Calculated properties

Calculations on IrCoAl4 (P4/mmm, No. 123) with DFT-PBEsol yield a V/N of 15.8 A^3/atom.
Calculations on PbCdSe2 (R-3m, No. 166) (ε_biax = +3% in the (0001) plane) with SevenNet-0 (machine-learned potential) yield a V/N of 27.5 A^3/atom.